With r2SCAN+rVV10, we obtain for Ta₂NiTeSe₄ in Cmcm a Ni 3d electron count per atom (filled states) of 8.8, an occupied Ni 3d band center relative to the Fermi level of -2.22 eV, a Ta 5d electron count per atom (filled states) of 3.8, a Te 5s electron count per atom (filled states) of 1.8, an occupied Te 5s band center relative to the Fermi level of -11.89 eV and a Te 5p electron count per atom (filled states) of 4.2.

With DFT (r2SCAN), we obtain for CuAuGe in P4/nmm a Cu 3d electron count per atom (filled states) of 9.7, an occupied Cu 3d band center relative to the Fermi level of -3.17 eV, an Au 5d electron count per atom (filled states) of 9.6, an occupied Au 5d band center relative to the Fermi level of -5.04 eV, a Ge 4s electron count per atom (filled states) of 1.7 and an occupied Ge 4s band center relative to the Fermi level of -8.47 eV.

With DFT (r2SCAN), we obtain for YMgFe in C2/m an Y 4d electron count per atom (filled states) of 2.4, an occupied Y 4d band center relative to the Fermi level of -1.56 eV, a Fe 3d electron count per atom (filled states) of 6.9 and an occupied Fe 3d band center relative to the Fermi level of -2.31 eV.

Calculations on Sc₄RuIr₂ in R3̄m with DFT (r2SCAN) yield a Sc 3d electron count per atom (filled states) of 1.8, an occupied Sc 3d band center relative to the Fermi level of -2.12 eV, a Ru 4d electron count per atom (filled states) of 7.6, an occupied Ru 4d band center relative to the Fermi level of -1.75 eV, an Ir 5d electron count per atom (filled states) of 8.2 and an occupied Ir 5d band center relative to the Fermi level of -2.71 eV.

Calculations on Pd₆AuGa₂ in Fmmm with DFT (r2SCAN) yield a Pd 4d electron count per atom (filled states) of 9.3, an occupied Pd 4d band center relative to the Fermi level of -2.72 eV, an Au 5d electron count per atom (filled states) of 9.6, an occupied Au 5d band center relative to the Fermi level of -4.59 eV, a Ga 4s electron count per atom (filled states) of 1.1 and an occupied Ga 4s band center relative to the Fermi level of -7.18 eV.

With DFT (r2SCAN), we obtain for Pd₆Ag₅Ga in Immm a Ga 4p electron count per atom (filled states) of 2.0 and an occupied Ga 4p band center relative to the Fermi level of -3.84 eV.

With r2SCAN+U, we obtain for GaUBr₅ in C2/c a Ga 4s electron count per atom (filled states) of 1.9, a band center ε_4s − E_VBM of occupied Ga states of -2.97 eV, a Ga 4p electron count per atom (filled states) of 0.8, a U 6d electron count per atom (filled states) of 2.2, a U 5f electron count per atom (filled states) of 2.8 and a band center ε_5f − E_VBM of occupied U states of -0.83 eV.

Calculations on aluminogermanate sodalite Na₄Al₃Ge₃O₁₂Br with DFT (r2SCAN) yield an O 2p electron count per atom (filled states) of 5.2, a band center ε_2p − E_VBM of occupied O states of -1.85 eV, a Br 4p electron count per atom (filled states) of 5.7 and a band center ε_4p − E_VBM of occupied Br states of -0.03 eV.

With DFT (r2SCAN), we obtain for 3C-barium ruthenate a Ba 5p electron count per atom (filled states) of 5.9, an occupied Ba 5p band center relative to the Fermi level of -11.95 eV, a Ru 4d electron count per atom (filled states) of 5.9, an occupied Ru 4d band center relative to the Fermi level of -4.02 eV, an O 2p electron count per atom (filled states) of 5.0 and an occupied O 2p band center relative to the Fermi level of -4.14 eV.

With DFT (r2SCAN), we obtain for Hf3NiAu2Al3 in P-62m an Al 3p electron count per atom (filled states) of 2.6 and an occupied Al 3p band center relative to the Fermi level of -3.47 eV.

Calculations on Mg₂Ga₅Al₂ in P1̄ with DFT (r2SCAN) yield a Ga 4s electron count per atom (filled states) of 1.3, an occupied Ga 4s band center relative to the Fermi level of -5.67 eV, a Ga 4p electron count per atom (filled states) of 2.2, an occupied Ga 4p band center relative to the Fermi level of -3.51 eV, an Al 3p electron count per atom (filled states) of 2.1 and an occupied Al 3p band center relative to the Fermi level of -4.09 eV.

With r2SCAN+rVV10, we obtain for Fr2HgSe2 in Pbam a Hg 5d electron count per atom (filled states) of 9.9, a band center ε_5d − E_VBM of occupied Hg states of -6.59 eV, a Se 4p electron count per atom (filled states) of 5.1 and a band center ε_4p − E_VBM of occupied Se states of -0.97 eV.

With DFT (r2SCAN), we obtain for Sr₃PdCu in P2₁/m a Pd 4d electron count per atom (filled states) of 9.7, an occupied Pd 4d band center relative to the Fermi level of -2.87 eV, a Cu 3d electron count per atom (filled states) of 9.9 and an occupied Cu 3d band center relative to the Fermi level of -2.79 eV.

With DFT (r2SCAN), we obtain for Ni₃SiB in C2/m a Ni 3d electron count per atom (filled states) of 8.8, an occupied Ni 3d band center relative to the Fermi level of -2.72 eV, a Si 3p electron count per atom (filled states) of 3.0, an occupied Si 3p band center relative to the Fermi level of -5.40 eV, a B 2p electron count per atom (filled states) of 2.8 and an occupied B 2p band center relative to the Fermi level of -6.03 eV.

With DFT (r2SCAN), we obtain for Nd₁₁Ni₄In₉ in Cmmm an In 5p electron count per atom (filled states) of 2.2 and an occupied In 5p band center relative to the Fermi level of -1.85 eV.

With DFT (r2SCAN), we obtain for BaAgGa in P2₁3 a Ga 4p electron count per atom (filled states) of 2.9 and an occupied Ga 4p band center relative to the Fermi level of -1.59 eV.